DFT results

crystal	case	functional	remark	core-level Ir 4f7/2 binding energy (from the Fermi level, calibrated to one measured line) [eV]	core-level Ir 4f7/2 binding-energy shift (relative to the substrate's own line) [eV]
uncovered (111) face of iridium	surface Ir atom (bonded to 9 Ir, and to F of the adsorbate; 0.1 Å above the adsorbate-free surface's top heavy atom) beside adsorbed atomic F, adsorbate coverage of 0.98 per nm²	RPBE ΔSCF on r²SCAN+rVV10 geometries	its lab check passed, but had no case like this	60.93	0.12